α-Al2O3 (space group R-3c), Pb on Al's site, charge 0, spin 1/2, about C3 symmetry, nucleus: Al with 6 O at 1.81 to 1.99 Å, 3.17 Å from the atom with the most spin, mean of 3 alike
functional: DFT-HSE06
remark: the isotropic part lacks core polarization
aluminum-27 A-tensor principal value closest to zero: -4.06 MHz
principal ²⁷Al hyperfine coupling of second-largest magnitude: -4.83 MHz
largest-magnitude principal value of the ²⁷Al hyperfine tensor: -5.57 MHz

wurtzite AlN (space group P63mc), O–C complex (O(N)–C(N)), charge +1, spin 1/2, about C1 symmetry, nucleus: Al with 3 N at 1.86 to 1.89 Å and 1 C at 2.04 Å, 2.04 Å from the atom with the most spin
functional: DFT-HSE06
remark: the isotropic part lacks core polarization
aluminum-27 A-tensor principal value closest to zero: 31.0 MHz
principal ²⁷Al hyperfine coupling of second-largest magnitude: 31.4 MHz
largest-magnitude principal value of the ²⁷Al hyperfine tensor: 87.2 MHz